Q: What does DFT-r2SCAN give for Y3WO7 (C2221, No. 20)?
A: The density of states within about 0.4 eV of the Fermi level is 0.230 states/eV per atom.

Q: What does DFT-r2SCAN give for a Hg_{Tl} center (12-fold site) in AgTl3Te2 (P21/c, No. 14) (sublattice concentration 1/12)?
A: The substitution energy is 1.00 eV.

Q: What does DFT-HSE06 give for CsAlH2 (100) (Cmcm, No. 63) (14.8 Å thin film)?
A: The surface energy is 0.32 J/m².

Task: estimate the r2SCAN+D4 result for Ga6Te5Se (Cm, No. 8).
Answer: mean electron mass 0.27 electron masses

Q: What does vdW-DF3-opt2 give for a thin film exposing the (110) face of MgSc3In2 (ca. 8 Å thick, outermost indium exchanged for gallium)?
A: The density of states within about 0.2 eV of the Fermi level is 1.328 states/eV per atom.

Task: estimate the DFT-PBEsol result for a neutral V_{Zr} center in Hf3Zr3NbN8 (R-3m, No. 166) (30-atom supercell, elemental reference states).
Answer: defect formation energy 3.96 eV

Task: estimate the r2SCAN+D3(BJ) result for an As_{S} center (site 4 of 8) in ZrSn3S8 (P3m1, No. 156) (sublattice concentration 1/24).
Answer: net spin moment of the cell 1 μB and largest spin moment on one atom 0.326 μB

Q: What does N12 give for Au4Al (001) (P213, No. 198) (13.8 Å thin film)?
A: The density of states within about 0.2 eV of the Fermi level is 0.330 states/eV per atom.

Task: estimate the DFT-HSE06 result for Co6Cu (001) (C2/m, No. 12) (14.7 Å thin film).
Answer: net moment 1.67 μB per atom

Task: estimate the DFT-PBEsol result for LaTiAlGe2 (100) (I-4m2, No. 119) (6.1 Å thin film).
Answer: calculated band gap 0.00 eV

Task: estimate the r2SCAN+D3(BJ) result for In3Ga3Se5Te (P3m1, No. 156).
Answer: lattice constant a 3.942 Å and lattice constant c 24.92 Å

Task: estimate the DFT-HSE06 result for Ta2WMo2 (010) (Fmm2, No. 42) (4.6 Å thin film) (remark: doubtful: it includes the strain energy of another functional's geometry).
Answer: surface energy 3.02 J/m²